DFT results

Q: What does DFT (PBE) give for a substitutional lead impurity at the chromium site in ordered Na$_{0.5}$Li$_{0.5}$CrO$_2$ in P$\bar{1}$ (substitution level 1/8)?
A: The lattice parameter a is 3.039 angstrom, the b-axis lattice constant is 5.274 angstrom, the c-axis lattice parameter is 5.457 angstrom, the doped-site bond distance d$_{avg}$, averaged over the 6 nearest neighbours is 2.316 angstrom and the volumetric strain based on volume per atom is 7.092 %.

Task: estimate the MACE-MPA-0 (machine-learned potential) result for a neutral Al vacancy (next to 4 P) in Ga6Al2P7As in P3m1 (48-atom cell, from the pure elements).
Answer: E$_f$ 3.75 eV

Q: What does DFT (r2SCAN) give for the (111) surface of antifluorite Na$_2$S in Fm$\bar{3}$m (thickness t = 15.1 Å)?
A: The mean distance to the closest neighbouring atom is 2.810 angstrom, the slab thickness between the outermost nuclei is 13.04 angstrom and the shortest interatomic contact is 2.791 angstrom.

Q: What does DFT (PBE) give for neutral antisite zinc on the tellurium sublattice (site 3 of 3) in ordered ZnS$_{0.4}$Te$_{0.6}$ in Cm (30-atom cell, chemical potentials of the pure elements) (remark: doubtful: it includes the strain energy of another functional's geometry)?
A: The E$_f$ is 2.88 eV.

Q: What does PET-OMat-S+D3(BJ) (machine-learned potential) give for YSc4N5 in C2/m (remark: without LO-TO splitting)?
A: The highest optical phonon frequency at Γ is 618 cm⁻¹.

Task: estimate the DFT (PBE) result for the (11$\bar{2}$0) surface of ordered Hf$_{0.5}$Zr$_{0.5}$C in R$\bar{3}$m (thickness t = 9.8 Å) (remark: doubtful: it includes the strain energy of another functional's geometry).
Answer: surface formation energy 3.47 J m⁻²

Q: What does HSE06@PBE give for In substituting for Ga in GaBP2 in R3m (1 in 7) (remark: doubtful)?
A: The calculated largest gap near E$_F$ is 1.123 eV and the calculated E$_{LUMO}$ − E$_{HOMO}$ is 1.123 eV.

Task: estimate the PET-MAD-S 1.6 (machine-learned potential) result for the (111) surface of In in Im-3m (4.3 Å film).
Answer: surface formation energy 0.48 J m⁻²
In experiments on In (I4/mmm), the mean surface energy is 0.63 J/m² (generally measured just below the melting point).

Task: estimate the DFT (PBE) result for ordered CdS$_{0.5}$Se$_{0.5}$ in P3m1.
Answer: volume 27.7 Å³ per atom

Task: estimate the optB88-vdW result for TiSSe in P6$_3$mc.
Answer: volume 21.6 Å³ per atom

Task: estimate the DFT (PBEsol) result for Ca4SbAsSe in P3m1 (remark: doubtful).
Answer: static ε$_r$ 14.2

Q: What does PBE+D3 give for the (100) surface of PbSnOF$_2$ in Pmmn (thickness t = 11.9 Å)?
A: The electron affinity (EA) is 3.35 eV.

Q: What does DFT (r2SCAN) give for ordered ZrSn$_{0.5}$Si$_{0.5}$O$_4$ in I$\bar{4}$m2?
A: The calculated min. direct gap is 3.965 eV.

Task: estimate the r2SCAN+rVV10 result for a neutral Se vacancy (site 3 of 3) in a sheet of As4S3Se3 (30-atom cell) (remark: doubtful).
Answer: VBM depth below vacuum 5.43 eV

Q: What does DFT (PBE) give for InCu$_3$O$_2$ in P2?
A: The lattice parameter a is 4.644 angstrom, the c-axis lattice parameter is 9.687 angstrom and the β (conventional cell) is 102.0 °.

Task: estimate the DFT (PBEsol) result for a (100) film of InSb (~12 Å thick).
Answer: lattice parameter a 3.172 angstrom, b-axis lattice constant 5.807 angstrom, mean distance to the closest neighbouring atom 3.014 angstrom and vertical height h between the lowest and highest atoms 9.378 angstrom